DFT results

Compound & Space group & Case & Theory & Remark & Result \\
\hline
an extra O atom in amorphous VN & - & begun with parallel moments, in one cell, at the most stable site, with nearby atoms V 1.94, V 1.99, V 2.07, V 2.29 Å away & PBEsol & the magnetic state may change with the impurity at a site; a most stable site has a host atom moved to another place, and a lower one may have been missed; a learned potential made the glass & change in net moment of the cell on inserting oxygen -0.15 Bohr magnetons \\
hafnium boride (HfB₂) & P6/mmm & Cl bound to the Hf vacancy & PBEsol on rescaled r2SCAN geometries & not checked against measurements & base-10 logarithm of the number of vacancies per host atom needed to bind half of the chlorine atoms at 100 °C -107.5; base-10 logarithm of the number of vacancies per host atom needed to bind half of the chlorine atoms at 400 °C -60.1; base-10 logarithm of the number of vacancies per host atom needed to bind half of the chlorine atoms at 800 °C -38.1 \\
SiO₂ layer on the 4H-SiC(112̄0) surface & - & Si atom (bonded to 3 C at 1.88 Å and 1 Si at 2.15 Å; bonded to the added Si; 6.8 Å into the 4H-SiC from the interface) at Si on C's site (charge 0; 6.8 Å into the 4H-SiC from the interface) in a stack & PBEsol ΔSCF on HSE06 geometries & atoms' shifts narrowly missed their lab check; one small model of the interface; the frozen core made Si's shifts 12% too large in test molecules & change in the same atom's Si 2p binding energy on introducing the defect -0.66 eV; contribution of initial-state effects to the silicon 2p XPS shift compared with the same atom without the defect -0.50 eV; screening part of the defect-induced Si 2p core-level shift (same atom, with vs. without the defect) -0.16 eV \\
free-standing (112̄0) film of 8 cation layers cut from hexagonal (P-3m1) La₂O₃ & - & indexed with a = 3.9 Å, b = 3.9 Å, c = 6.1 Å, coverage of 4 H₂O per 41 Å² on each surface & r2SCAN on r2SCAN+rVV10 geometries & not checked against measurements & energy relative to bulk h-phase (P-3m1) and molecular H₂O at 0 K -260.5 meV per cation \\
Mo monomer at an A step (square microfacet) on Al(111) & - & - & transition-state theory on r2SCAN+rVV10 & this method missed its lab check on barriers; the adatom is metastable, as it's lower once it enters or rearranges the surface; only a scale, as the barrier is under 3 kT & terrace diffusion hop rate per path at 250 °C 2.2e+11 s⁻¹; terrace diffusion hop rate per path at 400 °C 4.1e+11 s⁻¹ \\
solid Mg(C2H12B2N)2(thf) (C2H12B2N has SMILES [BH3-][N+]([BH3-])(C)C) & - & molecular crystal, space group Cc, Z = 2 per primitive cell & rev-vdW-DF2 & - & lowest Γ-point optical phonon wavenumber 33 cm-1 \\
C on O's site with added H near the interface of amorphous HfO2 on amorphous InGaZnO4 & - & 3.7 Å into the amorphous InGaZnO4 from interface 2 & HSE06 & one site in one model; shallow levels aren't counted; the passivant doesn't stay bonded at the defect; includes a wider rearrangement of the stack; its depth differs with its charge & stable charge state at the VBM of amorphous InGaZnO₄ 7 e; q at E_F = E_CBM of amorphous InGaZnO₄ 5 e \\
gas-phase ligand exchange Ru(C2H5)Cp(CO)2 + SiH2I2 → RuCpI(CO)2 + SiH2ICH2CH3 & - & - & ωB97X-D3(BJ) & - & interatomic distance R(Ru-I) of the newly created bond in the first product 2.65 angstrom; Mayer bond order between the newly bonded Ru and I atoms in the first product 0.92; first product's Hirshfeld charge on ruthenium 0.29 e; r(Si–C) for the bond formed in the second product 1.86 angstrom; Mayer bond order between the newly bonded Si and C atoms in the second product 1.09; net charge on Si in the second product from Hirshfeld population analysis 0.30 e \\
Ge(001)-(2×1):H surface, apart from the reacting sites & - & reaction SiF4(g) → SiF3* + F* (dissociative adsorption) at the two atoms of one dimer (bare Ge and bare Ge), in-plane supercell area 2.56 nm² & transition-state theory on r2SCAN+rVV10 & this method missed its lab check on barriers & log10 r (r in s⁻¹ per free site), from the gas phase at 1 Torr and 300 °C -1.8; log10 r (r in s⁻¹ per free site), from the gas phase at 1 Torr and 400 °C -1.2; log10 r (r in s⁻¹ per free site), from the gas phase at 1 Torr and 500 °C -0.8; log10 of the rate coefficient in s⁻¹ for crossing the barrier out of the adsorbed state at 300 °C 5.9; log10 of the rate coefficient in s⁻¹ for crossing the barrier out of the adsorbed state at 400 °C 6.7; log10 of the rate coefficient in s⁻¹ for crossing the barrier out of the adsorbed state at 500 °C 7.3 \\
amorphous In-Ga-Zn oxide (In:Ga:Zn = 1:1:2) & - & Zn atom (bonded to 4 O; 2.41 Å from the defect) at an O vacancy with one H 2.4 Å away (charge -1; as H on metal; the missing O was bonded to 1 In, 1 Ga and 2 Zn; the metals nearest to the vacant site are Zn at 1.5 Å, Zn at 1.6 Å, In at 2.0 Å, Ga at 3.0 Å and Ga at 3.6 Å) & LAK on r2SCAN geometries & such values missed their lab check; a learned potential made the glass; it may ionize in a larger cell; metals trap two of the electrons, and in HSE06 such forms are almost never as stable as charge +1; includes a lasting rearrangement of the glass & ⁶⁷Zn quadrupolar coupling constant C_Q -20.4 MHz \\
Hf(HF)NF₃(ads) on HfN(100) with Hf/N termination & - & - & r2SCAN+rVV10//rev-vdW-DF2 & the same calculation in rev-vdW-DF2 missed its lab check & formation energy (reference phases: Hf(s), HF(g), NH₃(g), H₂(g)) -10.18 eV \\
elementary step CHCHCHCHCH* + O* → CHCHCCHCH* + OH* on Ir(100) & - & - & harmonic transition-state theory on optB88-vdW//rev-vdW-DF2 & the same calculation in rev-vdW-DF2 missed its lab check on barriers; a lower path, on which other bonds change too, may exist & base-10 logarithm of the per-site forward rate constant in s⁻¹ at 200 °C and unit coverages -2.2; base-10 logarithm of the per-site forward rate constant in s⁻¹ at 300 °C and unit coverages 0.4; base-10 logarithm of the per-site forward rate constant in s⁻¹ at 400 °C and unit coverages 2.3; log10 of the reverse rate constant in s⁻¹ at 300 °C, per site at unit coverages -6.9 \\
solution-phase equilibrium HPO₄²⁻ + [Ge(H₂O)₄]²⁺ ⇌ [Ge(H₂PO₄)(OH)(H₂O)]⁰ + 2 H₂O (solvent: water) & - & ligand, in any protonation state: phosphate & LC-ωPBE-D3(BJ)/SMD//B3LYP-D4 with no outer waters & the same calculation in ωB97M-V/SMD missed its lab check; the method's mean absolute error on like measurements is 10.4 log units & log K for binding at 25 °C 32.2 \\
C54-TiSi₂(111) surface step SiH₃Cl(a) → SiH₂Cl(a) + H(a) (Si-terminated, 10.3 CH₃/nm² preadsorbed) & - & slab cell with a surface area of 1.36 nm² & harmonic transition-state theory on rev-vdW-DF2 & this method missed its lab check on clean surfaces' barriers; the layer has a lower arrangement that the search missed; the surface itself rearranges; counts from the reactant's rearranged layer; the top may be too high, as its layer is in a higher form than the reactant's; may include a further rebuilding of the surface; the barrier may be too low, as DFT didn't follow the whole path & log10 of the unblocked reaction probability per gas-surface encounter at 300 °C (no blocking by the layer) -18.6 \\
fluorinated (111) facet of bixbyite In₂O₃ carrying 3.4 F per square nanometre & - & ligand transfer F* + AlCl(CH3)2 → CH3* + AlFCl(CH3), which hands CH3 to a top In atom (originally bonded to 3 O and 3 F; already with 1 CH3 in place of as many F), 1.78 nm² slab cell & r2SCAN+rVV10 & the reagent may bind far more strongly at the surface's O & ZPVE correction to the adsorption energy before reaction 0.02 eV \\
monoclinic ZrO₂ & - & Os replacing Zr, charge +1, spin 3/2, about C1 symmetry, nucleus: O with 1 Os at 1.94 Å and 2 Zr at 2.23 to 2.25 Å, 1.94 Å from the atom with the most spin & r2SCAN on HSE06 geometries & - & ¹⁷O NQCC -4.71 MHz; site spin magnetisation (Voronoi-cell integration) 0.196 electrons \\
pristine Mo(110) slab & - & band of the bend of CH bonded to two C and two Mo (mixed with the C-C stretch of CH bonded to two C and two Mo; C-C stretch of CH bonded to two C and Mo; the 5th highest in wavenumber of 7 such; one mode per cell) at the reacting site before the step C5H5* + H* → CpH (earlier: CpH dissociates at a bond to H), 1.1 nm² per periodic cell & rev-vdW-DF2 & such values missed their lab check in r2SCAN+rVV10 & harmonic vibrational wavenumber ν̃ 972 cm-1 \\
Ni & Fm3̄m & substrate-free layer, 1.4 nm thick, parallel to the (111) plane, thickness of 7 atomic planes & r2SCAN on rescaled PBEsol geometries & this method missed its lab check on elements' work functions & WF 4.86 eV \\
a-In-Zn-O (cation ratio In:Zn = 1:2) & - & In atom (bonded to 6 O; to 5 O without the defect; 3.39 Å from the defect) at interstitial H (charge -1; as H on metal; nearest metals Zn at 1.8 Å, In at 2.0 Å, In at 2.1 Å, Zn at 2.9 Å and Zn at 2.9 Å) & LAK on r2SCAN geometries & such values missed their lab check, which had only other elements; a learned potential made the glass; usually not the lowest form at this charge; includes a lasting rearrangement of the glass & C_Q (e²qQ/h) of ¹¹⁵In -134 MHz \\
the aqueous cleavage of the Ge-Ge bond of Ge(GeH3)(OH)2-GeH3 (a cluster model of germanium) by OH⁻ & - & 6 further explicit waters, etchant at 1 mol/L, associative path & B3LYP-D4/C-PCM & this method missed its lab check; ωB97M-V's barriers for Ge and SiGe are far above those from measured etch rates & Gibbs free energy increase at 25 °C between the two points that define the ωB97M-V barrier 69.0 kJ/mol \\
bulk diffusion of Mg in Ru & - & - & r2SCAN & this method missed its lab check & activation enthalpy of diffusion, including any defect formation enthalpy 4.90 eV \\
sapphire (Al₂O₃) & - & Ag interstitial defect, charge 0, spin 1/2, about C3 symmetry, nucleus: O with 4 Al at 1.92 to 2.11 Å and 1 Ag at 2.27 Å, 4.03 Å from the atom with the most spin, mean of 3 alike & HSE06 & this charge is never the stable one & ¹⁷O hyperfine coupling (A_xx + A_yy + A_zz)/3 -4.75 MHz; ¹⁷O anisotropic HFCC A_aniso (A∥ = A_iso + 2A_aniso) -1.12 MHz; ¹⁷O NQCC 1.96 MHz; EFG asymmetry (V_xx − V_yy)/V_zz 0.53; site spin magnetisation (Voronoi-cell integration) 0.005 electrons; p contribution to the site's PAW-sphere spin magnetisation 0.002 electrons \\
GaSb(110) surface without adsorbates & - & reaction P (adatom) + Sb (top layer) → P (top layer) + Sb (adatom) (incorporation of an adatom), in-plane supercell area 1.58 nm² & r2SCAN+rVV10 & includes a rearrangement of the surface & average P–substrate bond length for P incorporated in the top layer 2.34 angstrom \\
amorphous indium gallium zinc oxide with an atomic ratio of In:Ga:Zn = 1:4:1 & - & O atom (of a hydroxyl; neighbours Ga at 1.86 Å (which has 4 O), Zn at 2.02 Å (5 O); H at 0.969 Å; 0.97 Å from the defect) at interstitial H (charge +1; as a hydroxyl; nearest metals Ga at 2.3 Å, Zn at 2.5 Å, Ga at 2.5 Å, Ga at 2.5 Å and Zn at 2.8 Å) & r2SCAN with half a core hole & such values missed their lab check; a learned potential made the glass & E_onset(with defect) − E_onset(without defect) for the same atom's O K-edge absorption 1.88 eV; O K-edge absorption centroid shift relative to the same atom without the defect 0.86 eV \\